First-principles data

At the HISS level, Mo on Al's site in α-Al2O3 (space group R-3c) (net spin 1 μB at charge -2 and 0 μB at charge -3) shows a mass-weighted displacement ΔQ between charge states -2 and -3 of 1.09 amu^½ Å and a maximum ionic displacement between the -2 and -3 charge states of 0.08 Å. According to r²SCAN+rVV10, polar orthorhombic (Pca21) HfO2 with La on 6.25% of the cation sites and Ta on 6.25% of the cation sites ((001) epitaxial film, biaxial strain of +2%, alloy modelled by one Hf28La2Ta2O64 SQS, spatially uniform switching where the spacer layers turn polar and the polar layers turn into spacers) (remark: this method missed its lab check; the path passes a structure below both polar states; real films switch at far lower fields) has a forward intrinsic coercive field (maximum-slope estimate from the switching path) of 28.2 MV/cm and a backward intrinsic coercive field (maximum-slope estimate from the switching path) of 21.7 MV/cm.